Simulation summary

α-Al₂O₃ (R-3c), Ag atom occupying an Al lattice site (AgAl), net magnetization 2 μB (q = 0), 1 μB (q = -1)
functional: DFT-HSE06
remark: such values missed their lab check
E_rel (q = 0, from the q = -1 geometry): 1.13 eV
Huang–Rhys factor S for relaxation in charge state 0 from the geometry of charge state -1: 20
ħΩ (charge 0, 0/-1 configuration coordinate): 46 meV
E_rel (q = -1, from the q = 0 geometry): 1.20 eV
Huang–Rhys factor S for relaxation in charge state -1 from the geometry of charge state 0: 21
ħΩ (charge -1, 0/-1 configuration coordinate): 45 meV